Calculated properties

[DFT-PBEsol] CdMg7S6Se2 (P3m1), +1% biaxial strain in the (0001) plane: me* = 0.24 m₀
[DFT-PBEsol] Co₃Fe₂Pt (#156): mean density of states in a window of roughly ±0.2 eV centred on EF = 1.052 states/eV per atom, spin polarisation near the Fermi level = -65.08 %, polycrystalline shear modulus in the Voigt-Reuss-Hill approximation = 62.61 GPa, Young's modulus E in the Hill approximation = 172.0 GPa, c11 = 363.8 GPa, c12 = 153.1 GPa
[DFT-r2SCAN] MgHfZnCd (#8): atomic volume = 19.0 Å³/atom
[MACE-MPA-0 (machine-learned potential)] NbMoO₅ (#129): B0 = 81 GPa
[DFT-PBEsol] CsRbMnCl₄Br₂ (#119), constrained to the CsKMnCl₄Br₂ lattice: magnetic moment = 0.33 μ_B/atom
[rev-vdW-DF2] L21 Ni₂CuSn, +1% strain applied along the [110] axis: mean density of states in a window of roughly ±0.2 eV centred on EF = 0.536 states/eV per atom, mean magnitude of the group velocity on the Fermi surface = 6.262 10⁵ m/s
[HSE03] CoNi₅ (#38): magnetic moment = 0.99 μ_B/atom
[LAK] KYNb₂O₆ (#121), constrained to the KLaNb₂O₆ lattice: calculated E_gap = 0.00 eV